First-principles data

formula  system  functional  lattice constant a [Å]  lattice constant c [Å]  mean distance from the doped site to its 4 nearest neighbours [Å]  change in volume per atom [%]
chalcopyrite GaAgS2  Zr on the Ga site, dopant: Zr, 25%  r2SCAN meta-GGA  5.734  10.90  2.465  4.053